DFT (PBEsol) run on Ga3K (F222), Si_Ga defect (5-fold site), 1/18 substitution finished: calculated gap between the highest occupied and lowest unoccupied levels = 0.000 eV
LMBJ run on Ti2N2S (Cmc2_1) (remark: doubtful) finished: harmonic average of the effective mass of holes over crystal directions = 1.598 m_e
DFT-LDA run on Hf3Au5 (P4/mmm), (110) surface, 9.9 Å film (remark: doubtful: it includes the strain energy of another functional's geometry) finished: surface energy = 1.9 J m⁻²
DFT (PBEsol) run on Sn2Pd4MgSr(11-20) (R-3m), film 9.0 angstroms in thickness finished: workfunction = 4.0 eV
DFT (PBEsol) run on Cd5SeTe4 (I-4) finished: average volume per atom = 33 Å³/atom
HSE06 hybrid DFT run on In3Hf5(110) (P4/mmm), film 6.5 angstroms in thickness finished: calculated energy band gap = 0.0 eV
r2SCAN+D3(BJ) run on Ag2CdSiS4 (Pmn21), Nb substituting for Cd, 1 in 4 finished: net magnetic moment of the simulation cell (spin only) = 1.073 μB, largest on-site spin moment = 0.601 μB
HSE06+D3(BJ) run on PtSTe (Pm), Se_S defect (site 3 of 4), 1/16 substitution (remark: doubtful: it relaxed to a cell whose proportions differ from the given one's by over 8%) finished: density of electronic states g(E) within roughly 0.4 eV on either side of the Fermi level = 0.246 states/eV per atom
DFT (PBEsol) run on CuNi3(100) (Imm2), film 7.4 angstroms in thickness finished: net magnetic moment μ = 0.5 μB/atom
HSE06 hybrid DFT run on Fr5Br4I(100) (Immm), film 7.9 angstroms in thickness finished: calculated smallest valence-to-conduction band gap at the same k-point = 4.058 eV
HISS run on SnGa4Zn3Ca2 (C222), Cd_Zn defect (8-fold site), 1/9 substitution finished: density of electronic states g(E) within roughly 0.4 eV on either side of the Fermi level = 0.180 states/eV per atom
HSE06 hybrid DFT run on HfZrCS (P-6m2), F substituting for S (next to 6 Hf), 1 in 8 finished: density of electronic states g(E) within roughly 0.4 eV on either side of the Fermi level = 0.235 states/eV per atom